PBE0 predicts that AlBMgO<sub>4</sub> (space group P2<sub>1</sub>/m, #11) has a calculated bandgap of 7.8 eV.